Computed values

PET-MAD-S 1.6 (machine-learned potential) run on Si5CGe4 in #82 finished: formation energy per atom = 0.08 eV/atom
v2-sregTM run on Y2Mg9Sr in #166 finished: N(E) within ~0.4 eV of EF = 0.827 states/eV per atom
mBEEF run on Ag3LaSb2 in #164, (10-10) slab, slab thickness = 4.0 Å finished: work function φ = 3.96 eV
r²SCAN+SOC run on HgCsBrI2 in #11, (010) slab, slab thickness = 10.1 Å (remark: doubtful: it includes the strain energy of another functional's geometry) finished: surface formation energy = 0.07 J m-2